Task: estimate the HISS result for Ge3Y (I4/mmm).
Answer: density of states within about 0.4 eV of the Fermi level 0.346 states/eV per atom

Q: What does DFT-r2SCAN give for Al6Rh5Ru (Cmmm)?
A: The density of states within about 0.4 eV of the Fermi level is 0.164 states/eV per atom, the shear modulus (Hill average) is 128.3 GPa, the Young's modulus (Hill average) is 321.6 GPa, the Poisson's ratio (Hill average) is 0.253, the longitudinal speed of sound in a polycrystal is 6.895 km/s and the transverse speed of sound in a polycrystal is 3.964 km/s.

Q: What does OFR2 give for B12Y (Fm-3m)?
A: The density of states within about 0.4 eV of the Fermi level is 0.077 states/eV per atom.

Q: What does HSE12 give for PtSiTa (Pnma) (-0.75% biaxial strain in the (001) plane)?
A: The density of states within about 0.4 eV of the Fermi level is 0.363 states/eV per atom, the energy relative to the unstrained cell is 1.810 meV/atom and the mean in-plane stress, positive in tension is -2.569 GPa.